Computed values

[HSE] hexagonal gallium(III) nitride, point defect N_i, charge +1, spin 1, about Cs symmetry, nucleus: Ga with 4 N at 1.92 to 1.95 Å, 4.58 Å from the atom with the most spin, mean of 2 alike (remark: the isotropic part lacks core polarization): gallium-69 hyperfine parameter along the principal axis of weakest coupling = 5.31 MHz, middle principal value of A(⁶⁹Ga) by magnitude = 5.51 MHz, largest-magnitude principal value of the ⁶⁹Ga hyperfine tensor = 7.99 MHz